Computed values

DFT (PBEsol) gives a (010) slab of Hf2NbVN4 [Cm, #8] (6.2 Å thick layer) a specific surface energy of 2.75 J/m2.

SOGGA predicts that a (11-20) slab of Sc4Au3In [R-3m, #166] (9.6 Å thick layer) (remark: doubtful: it includes the strain energy of another functional's geometry) has a specific surface energy of 1.26 J/m2.

r2SCAN+SOC predicts that a (100) slab of Ga4AlPSb4 [Imm2, #44] (8.5 Å thick layer) (remark: doubtful: it includes the strain energy of another functional's geometry) has a specific surface energy of 0.60 J/m2.

MACE-MPA-0+D3(BJ) (machine-learned potential) gives a (001) slab of MgH2OCl2 [Pnma, #62] (5.6 Å thick layer) a specific surface energy of 0.43 J/m2.

PET-MAD-S 1.6 (machine-learned potential) gives the (100) surface of LaRh2Si2 [I4/mmm] (8.2 Å film) a specific surface energy of 1.66 J/m2.

hybrid DFT (HSE06) predicts that the (100) surface of V2TaNb2C5 [C2/m] (13.3 Å film) (remark: doubtful: it includes the strain energy of another functional's geometry) has a specific surface energy of 3.12 J/m2.

DFT (PBEsol) gives the (101) surface of Sc3Ru2Al [P4/mmm] (6.1 Å film) a specific surface energy of 2.05 J/m2.

DFT (r2SCAN) predicts that the (100) surface of SnSi4C2Ge3 [Imm2] (3.5 Å film) has a specific surface energy of 0.80 J/m2.

r2SCAN+SOC predicts that a (111) slab of Cs2BiF6 [Fm-3m, #225] (16.1 Å thick layer) (remark: doubtful: it includes the strain energy of another functional's geometry) has a specific surface energy of 0.07 J/m2.

DFT (r2SCAN) predicts that a (100) slab of Zr2Co2Sn [P4/mbm, #127] (14.2 Å thick layer) has a specific surface energy of 1.86 J/m2.

hybrid DFT (HSE06) gives a (010) slab of ScCuSnSe2Te [Cmcm, #63] (13.4 Å thick layer) (remark: doubtful: it includes the strain energy of another functional's geometry) a specific surface energy of 0.14 J/m2.

DFT (PBEsol) predicts that a (11-20) slab of rhombohedral NdOF (5.9 Å thick layer) (remark: doubtful: the run may have ended in a false, metastable or unconverged electronic or spin state) has a specific surface energy of 0.94 J/m2.